r²SCAN gives Pt3Mg (space group Pm-3m) a density of states within about 0.2 eV of the Fermi level of 0.853 states/eV per atom and a mean Fermi velocity of 4.641 10⁵ m/s.
DFT-LDA gives HfCoGe2 (hafnium cobalt germanide) (space group P4/nmm, No. 129) a density of states within about 0.2 eV of the Fermi level of 0.522 states/eV per atom.